Simulation summary

Ta3ZnN (Cmcm) was studied in SOGGA11, where its density of states within about 0.2 eV of the Fermi level equals 0.377 states/eV per atom.
monoclinic AlPd2Ni3 (C2/m, no. 12) was studied in LDA (VWN), where its density of states within about 0.2 eV of the Fermi level equals 1.108 states/eV per atom.
Within vdW-DF-C09, orthorhombic RuLaSi2 (Cmcm, no. 63) is found to have a density of states within about 0.2 eV of the Fermi level of 0.461 states/eV per atom.
Within WC, tetragonal GaCr2 (I4/mcm, no. 140) is found to have a density of states within about 0.2 eV of the Fermi level of 1.071 states/eV per atom.
hexagonal Pd2Si (P6_3/mmc, no. 194) was studied in GGA-PBEsol, where its density of states within about 0.2 eV of the Fermi level equals 0.446 states/eV per atom.
Within BEEF-vdW, tetragonal MnHg4Se4Te (I-4, no. 82) is found to have a density of states within about 0.2 eV of the Fermi level of 0.049 states/eV per atom, a spin polarisation near the Fermi level of 73.35 % and a largest spin moment on one atom of 4.174 μB.
AlTi2C MAX phase (P6_3/mmc, no. 194) (uniaxially strained by -2% along [1-100]) was studied in DFT-LDA, where its density of states within about 0.2 eV of the Fermi level equals 0.340 states/eV per atom, its energy relative to the unstrained cell equals 5.357 meV/atom and its uniaxial stress, positive in tension equals -6.427 GPa.
orthorhombic Ge7C (Pmm2, no. 25) (biaxially strained by +3% in the (010) plane) was studied in GGA-PBEsol, where its density of states within about 0.2 eV of the Fermi level equals 0.100 states/eV per atom, its energy relative to the unstrained cell equals 18.34 meV/atom and its mean in-plane stress, positive in tension equals 4.760 GPa.
Within HSE, trigonal GaInNSb (P3m1, no. 156) (lattice parameters set to InAlNSb values) is found to have a density of states within about 0.2 eV of the Fermi level of 0.208 states/eV per atom.
Within HSE, Ta2TiSiC4 (P3m1) (+2% biaxial strain in the (10-10) plane) is found to have a density of states within about 0.2 eV of the Fermi level of 0.379 states/eV per atom, an energy relative to the unstrained cell of 9.771 meV/atom and a mean in-plane stress, positive in tension of 6.180 GPa.
tetragonal TaS (I4_1md, no. 109) was studied in vdW-DF3-opt2, where its density of states within about 0.2 eV of the Fermi level equals 0.495 states/eV per atom and its mean Fermi velocity equals 5.107 10⁵ m/s.
Within r²SCAN, orthorhombic Ni3Fe4Mn (Pmm2, no. 25) is found to have a density of states within about 0.2 eV of the Fermi level of 0.816 states/eV per atom, a spin polarisation near the Fermi level of -60.74 % and a largest spin moment on one atom of 3.173 μB.
La2CoAuC (P4/mmm) was studied in GGA-PBEsol (remark: doubtful: the average over energy may be far from the value at the Fermi level itself, and can even change the other way), where its density of states within about 0.2 eV of the Fermi level equals 0.561 states/eV per atom.
Within rVV10, ZrSe2 (R3m) (on the lattice of MoSe2) is found to have a density of states within about 0.2 eV of the Fermi level of 0.498 states/eV per atom and a mean Fermi velocity of 2.772 10⁵ m/s.
trigonal AgIr2Mg6 (P-3m1, no. 164) was studied in optB86b-vdW, where its density of states within about 0.2 eV of the Fermi level equals 0.427 states/eV per atom.
Within r²SCAN, rhombohedral ordered Sc2Cd0.5Zn0.5Cu (R-3m, no. 166) (biaxially strained by +1.5% in the (0001) plane) is found to have a density of states within about 0.2 eV of the Fermi level of 0.723 states/eV per atom, an energy relative to the unstrained cell of 4.674 meV/atom and a mean in-plane stress, positive in tension of 2.602 GPa.